Computed values

Hf<sub>2</sub>Ni<sub>4</sub>ZnGa (P-31m, no. 162) | r2SCAN meta-GGA | density of states within about 0.4 eV of the Fermi level: 0.557 states/eV per atom | energy relative to the P-3m1 order: -0.406 meV/atom
ZrMnPt2 (Pmmm), +1% biaxial strain in the (001) plane | r2SCAN-L (remark: not the ground state) | density of states within about 0.4 eV of the Fermi level: 0.766 states/eV per atom | largest spin moment on one atom: 2.975 μB
Au4In3Sn3Sb2 (R3m) | OFR2 | density of states within about 0.4 eV of the Fermi level: 0.433 states/eV per atom
Nb<sub>2</sub>VPt (P4<sub>2</sub>/mmc, no. 131), spin-unpolarized | DFT (PBEsol) | density of states within about 0.4 eV of the Fermi level: 1.172 states/eV per atom | energy relative to the ferromagnetic start: 1.12 meV per V atom
La<sub>4</sub>AgZn<sub>2</sub>Al (C2/m, no. 12), C2/m-ordered | BEEF-vdW | density of states within about 0.4 eV of the Fermi level: 0.952 states/eV per atom
Ta3Cr3C2N4 (P3m1) | HSE06 hybrid DFT | density of states within about 0.4 eV of the Fermi level: 0.281 states/eV per atom | spin polarisation near the Fermi level: 25.21 % | largest spin moment on one atom: 2.704 μB
Ti4PtSe10 (P-3m1) | rev-vdW-DF2 | density of states within about 0.4 eV of the Fermi level: 0.391 states/eV per atom
InBAs<sub>2</sub> (Cm, no. 8) | PBEsol+D3 | density of states within about 0.4 eV of the Fermi level: 0.112 states/eV per atom
TiMo<sub>15</sub> (Pm-3m, no. 221) | DFT (PBEsol) (remark: doubtful) | density of states within about 0.4 eV of the Fermi level: 0.528 states/eV per atom
CoRu<sub>5</sub>Sn<sub>6</sub> (C2/m, no. 12) | HSE06 hybrid DFT (remark: doubtful: the run may have ended in a false, metastable or unconverged electronic or spin state) | density of states within about 0.4 eV of the Fermi level: 0.347 states/eV per atom | spin polarisation near the Fermi level: -29.32 % | largest spin moment on one atom: 1.899 μB
Pt<sub>2</sub>CoPdNi<sub>4</sub>Si<sub>4</sub> (Fmm2, no. 42) | HSE06 hybrid DFT | density of states within about 0.4 eV of the Fermi level: 0.240 states/eV per atom
TiNbSi<sub>4</sub> (C2/m, no. 12), (001) in-plane biaxial strain of +3%, no out-of-plane cell relaxation | BLYP | density of states within about 0.4 eV of the Fermi level: 0.452 states/eV per atom